Computed values

transition-state theory on r2SCAN+rVV10 gives the reaction O-[C3H9Si]* + Hf(NMe2)4 → O-Hf(NMe2)3* + [C3H9Si]NMe2 (Hf(NMe2)4 = tetrakis(dimethylamido)hafnium) at a full inhibitor layer of (dimethylamino)trimethylsilane (bound by SiMe3(NMe2) + H* → SiC3H9* + C2H7N; 2.5 per nm²) on amorphous HfO₂ surface with an OH density of 6.7 nm⁻² (surface cell area 1.19 nm², p = 10 Pa) (remark: not checked against measurements; an unconfirmed saddle; one patch of a glass that a learned potential made; other bonds change too; with estimated vibrations) a log₁₀ of the net reaction rate per surface site (s⁻¹) at 150 °C, side reactions ignored of -16.5, a log₁₀ of the net reaction rate per surface site (s⁻¹) at 250 °C, side reactions ignored of -14.4 and a log₁₀ of the net reaction rate per surface site (s⁻¹) at 350 °C, side reactions ignored of -12.9.
transition-state theory on HSE06-D3(BJ)//r2SCAN+rVV10 predicts that the reaction [C4H9S]* + HfCl4 → Cl* + [C4H9S]HfCl3 at a full inhibitor layer of butanethiol (bound by BuSH + OH* → C4H9S* + H2O; 5.7 per nm²), less one molecule per cell, on native oxide of Co metal (wurtzite CoO(0001) model, 5.7 bridging OH groups per nm²) (surface cell area 1.40 nm², p = 10 Pa) (remark: not checked against measurements; from a constrained structure, not a true saddle; the constraint may raise the top; the products lie above the transition state; with estimated vibrations) has a log₁₀ of the net reaction rate per surface site (s⁻¹) at 150 °C, side reactions ignored of -6.8, a log₁₀ of the net reaction rate per surface site (s⁻¹) at 250 °C, side reactions ignored of -4.0 and a log₁₀ of the net reaction rate per surface site (s⁻¹) at 350 °C, side reactions ignored of -2.6.
transition-state theory on optB88-vdW//r2SCAN+rVV10 gives the reaction O-H* + CoCp(CO)2 → O-Co(CO)2* + CpH (CoCp(CO)2 = dicarbonyl(cyclopentadienyl)cobalt) on Cu native-oxide surrogate, Cu₂O(100) with 5.6 bridging OH per square nanometer (surface cell area 1.43 nm², p = 10 Pa) (remark: r2SCAN+rVV10 missed its lab check on sticking probabilities; a structure isn't fully relaxed; its electronic state is in doubt; with estimated vibrations) a log₁₀ of the net reaction rate per surface site (s⁻¹) at 150 °C, side reactions ignored of -9.2, a log₁₀ of the net reaction rate per surface site (s⁻¹) at 250 °C, side reactions ignored of -7.7, a log₁₀ of the net reaction rate per surface site (s⁻¹) at 350 °C, side reactions ignored of -6.6 and a log₁₀ of the net reaction rate per surface site (s⁻¹) at 450 °C, side reactions ignored of -5.8.
transition-state theory on ωB97M-V//r2SCAN+rVV10 predicts that the reaction Ru(C5H5)* + H2 → RuH* + CpH on amorphous SiO2 with 4.1 OH per nm², carrying the product of O-H* + RuCp2 → O-Ru(C5H5)* + CpH (surface cell area 1.45 nm², p = 10 Pa) (remark: not checked against measurements; a lower path may exist; a structure isn't fully relaxed; one patch of a glass that a learned potential made; the precursor's own reaction is doubtful; the product can fall back, so it assumes a further step that takes 1 s; the slab has a lower form) has a log₁₀ of the net reaction rate per surface site (s⁻¹) at 150 °C, side reactions ignored of -16.0, a log₁₀ of the net reaction rate per surface site (s⁻¹) at 250 °C, side reactions ignored of -15.1, a log₁₀ of the net reaction rate per surface site (s⁻¹) at 350 °C, side reactions ignored of -14.5 and a log₁₀ of the net reaction rate per surface site (s⁻¹) at 450 °C, side reactions ignored of -14.1.